Crystal & Space group & System & Functional & Remark & Hf-177 isotropic HFCC [MHz] & b(¹⁷⁷Hf) in A∥ = a + 2b [MHz] \\
\hline
monoclinic hafnium oxide & P2$_1$/c, #14 & titanium interstitial defect, charge -1, spin 1/2, about C1 symmetry, nucleus: Hf with 7 O at 2.03 to 2.27 Å, 5.09 Å from the atom with the most spin & HSE & hardly checked against measurements for such a metal; the orbital term is left out, and may be large; the isotropic part lacks core polarization & 8.45 & -0.23 \\
HfZrO$_4$ (HZO) & Pc, #7 & zirconium-site lanthanum, polar orthorhombic phase, Hf and Zr in alternate (001) planes, charge +1, spin 1, about C1 symmetry, nucleus: Hf with 7 O at 2.02 to 2.27 Å, 7.73 Å from the atom with the most spin & DD-PBE0 on HSE06 geometries & a lower, rearranged state exists; the defect's images may have set the spin's place; the isotropic part lacks core polarization & 7.68 & 2.54 \\
HfSiO$_4$ (hafnium silicate) & I4$_1$/amd, #141 & silicon-site aluminum, charge 0, spin 1/2, about Cs symmetry, nucleus: Hf with 8 O at 2.05 to 2.29 Å, 2.2 Å from the atom with the most spin & r2SCAN on HSE06 geometries & a lower, rearranged state exists; the isotropic part lacks core polarization & -13.2 & -0.69 \\